First-principles data

InYZn (space group No. 189) / r2SCAN+rVV10 / N(E) within ~0.2 eV of E_F: 0.361 states/eV per atom